ordered GaP0.75Sb0.25 in I-42m, on the lattice of In4P3Sb by TASK -> calculated smallest direct gap 0.445 eV